Calculated properties

## stannite Ag₂CdSnS₄, Cd antisite on the Sn site (Cd(Sn))
r2SCAN+rVV10 with HSE06 band edges results
unpaired electrons (charge 0): 2
unpaired electrons (charge -1): 1
unpaired electrons (charge -2): 0.00

## Ba3In2P4 (space group C2/c), Mg on In's site
r2SCAN+rVV10 with HSE06 band edges results
transition level above valence band (+1/-1): 0.15 eV
transition level below conduction band (+1/-1): 1.67 eV